First-principles data

Within r²SCAN, PbTc(PO4)2 (No. 12) is found to have a conduction-band effective mass of 6.90 m_e. Within r²SCAN, La2RuPdN (No. 123) is found to have a mean Bader atomic volume of lanthanum of 21.5 Å3, a mean Bader atomic volume of ruthenium of 22.2 Å3, a mean Bader atomic volume of palladium of 28.1 Å3 and a mean Bader atomic volume of nitrogen of 11.1 Å3.